DFT results

MgZnGe (space group P63/mmc, #194) | r2SCAN (remark: doubtful) | density of states within about 0.2 eV of the Fermi level 0.109 states/eV per atom
Sr4Co5Pd3Sn2Ge6 (space group Fmm2) | r2SCAN | volume 19 Å³/atom
HfPo (space group Fm-3m, #225) | PBEsol+SOC | formation energy 0.4 eV/atom
In2Al3As4Sb (space group Imm2), on the lattice of Ga2Al3As4Sb | LAK | hole mass (harmonic mean over directions) 0.385 m_e
Sc2C (space group P-3m1, #164), P = 16 GPa | LDA | volume 15 Å³/atom
Ga13C2 (space group R-3m) | r2SCAN | density 5.303 g/cm³ | mean distance to the nearest neighbour 2.129 Å | lattice constant a 7.552 Å | lattice constant c 17.70 Å | mean distance from the Ga site to its first shell of neighbours 2.530 Å
BaBiPO6 (space group P312, #149) | r2SCAN | formation energy -2.0 eV/atom
NbW5Mo (space group Fmm2), +2.25% biaxial strain in the (001) plane, other dimensions held | PET-MAD-S 1.6 (machine-learned potential) | energy relative to the unstrained cell 24.28 meV/atom | mean in-plane stress, positive in tension 10.24 GPa
Sr2Ca2Sb2S (space group I4/mmm, #139), [001]–[110] shear strain: +6.75% | PET-OMAD-S (machine-learned potential) | energy relative to the unstrained cell 8.699 meV/atom | shear stress 1.275 GPa
LaY3Ge2Mo2O16 (space group C2, #5), (010) biaxial strain, ε = +1.5% | PBEsol | calculated band gap 2.3 eV
K2Cu3Br5 (space group C2/m, #12) | r2SCAN | volume 26 Å³/atom
Mg6Te5Se (space group C2/m), -1.2% uniaxial strain along [010] | TASK | calculated smallest direct gap 2.463 eV
Os2Ni9As (space group P4/mmm, #123) | r2SCAN | formation energy 0.1 eV/atom
HfW2O8 (space group P-3m1, #164), (0001) biaxial strain, ε = -1% | rev-vdW-DF2 | lattice constant a 5.850 Å | lattice constant c 6.060 Å | density 6.233 g/cm³ | mean distance to the nearest neighbour 1.808 Å | shortest distance from O to its first shell of neighbours 1.746 Å | longest distance from O to its first shell of neighbours 1.809 Å
VPd (space group P4/mmm, #123) | PET-OMat-S (machine-learned potential) | volume 14 Å³/atom
H5NCl2 (space group Imm2) | r2SCAN+D3(BJ) | calculated band gap 6.1 eV
TaV2Rh3Ni6 (space group C2/m), +3% biaxial strain in the (100) plane | HSE06 | calculated band gap 0.0 eV
Pb3STe2 (space group Immm, #71), (010) biaxial strain, ε = -1.5% | mTASK (remark: doubtful) | electron effective mass 0.19 m_e
C4Se6 (space group P21/c, #14), P = 2 GPa | r2SCAN+D3(BJ) | volume 20 Å³/atom
C22H14N2 (space group P21/c, #14), P = 4.5 GPa | r2SCAN+D3(BJ) | lattice constant a 8.681 Å | lattice constant b 4.947 Å | lattice constant c 14.39 Å | density 1.742 g/cm³ | mean distance to the nearest neighbour 1.153 Å | shortest distance from N to its first shell of neighbours 1.010 Å
WNi7 (space group Fm-3m) | r2SCAN | density of states within about 0.2 eV of the Fermi level 0.898 states/eV per atom | spin polarisation near the Fermi level -42.19 % | largest spin moment on one atom 0.871 μB
CdTe (space group R3m, #160) | HSE06 | density 5.636 g/cm³ | mean distance to the nearest neighbour 2.841 Å | lattice constant a 4.638 Å | lattice constant c 34.16 Å | mean distance from the Cd site to its 4 nearest neighbours 2.842 Å [experiment: CdTe (cubic, F-43m): density 5.86 g/cm³]
Sr2IrBiO6 (space group P-1, #2) | HSE06 (remark: not the ground state; doubtful) | calculated band gap 0.9 eV
Nb2GeAs3 (space group P-4m2, #115) | PET-MAD-S 1.6 (machine-learned potential) | lowest optical phonon at the zone centre (negative if imaginary) 107.2 cm⁻¹
CTe2 (space group Cmce, #64), P = 1.5 GPa | rVV10 | volume 29 Å³/atom
trirutile Ta2VO6, (100) biaxial strain, ε = +1% | mBEEF (remark: not the ground state) | magnetic moment 0.3 μB/atom
ordered HfCuGe0.5Si0.5As (space group P-4m2, #115) | HISS | volume 16 Å³/atom
Sn9Si2C (space group P3m1, #156), uniaxially strained by -1.6% along [1-100] | r2SCAN | lattice constant a 4.275 Å | lattice constant c 21.72 Å | density 5.431 g/cm³ | mean distance to the nearest neighbour 2.567 Å | shortest distance from C to its first shell of neighbours 2.204 Å | longest distance from C to its first shell of neighbours 2.204 Å
KHF2 (space group P63/mmc, #194) | r2SCAN (remark: doubtful: two programs disagree under PBEsol) | elastic constant C33 48.06 GPa | Poisson's ratio (Hill average) 0.425 | transverse speed of sound in a polycrystal 1.426 km/s | elastic Debye temperature 187.6 K
CoCu2Al3 (space group P-3m1, #164) | vdW-DF-C09 | density of states within about 0.2 eV of the Fermi level 0.289 states/eV per atom
TbPdC2 (space group Amm2) | SevenNet-0 (machine-learned potential) (remark: without LO-TO splitting) | highest zone-center phonon 1523 cm-1
ordered Sn0.75Ge0.25Te (space group P2/c, #13), uniaxially strained by +3% along [001], zero transverse strain | MACE-MPA-0 (machine-learned potential) | energy relative to the unstrained cell 5.441 meV/atom | uniaxial stress, positive in tension 1.802 GPa